Computed values

Calculations on one triplet O2 molecule in glassy HfAl2O5 (at one cell's bottleneck, in a ring of 4 Al, 1 Hf and 5 O atoms, centred 1.74 Å from the nearest atom of the undisturbed glass, closest contact O to O 2.27 Å) with PBE0-D3(BJ) on r²SCAN+rVV10 geometries (remark: not checked against measurements; a learned potential made the glass; the search can miss sites where the gas takes an electron or reacts; for the intact gas, which may also react with the glass) yield an activation energy for permeation, from the gas phase to the top of the easiest path through the glass of 3.52 eV and an Ea for diffusion (highest transition state on the easiest route through the glass vs. the most stable site) of 1.82 eV.